PBEsol gives the (11-20) surface of C1 Ge1 Pb2 (space group R3m) (slab thickness = 4.0 Å) (remark: doubtful: the cells may differ in a second way, such as a distortion that only some of them made, so their differences needn't come from the stated change) an ionization potential (IP) of 4.47 eV.
v2-sregTM gives the (001) surface of TiTaO4 (space group P2/c) (10.0 Å film) an ionization potential (IP) of 3.77 eV.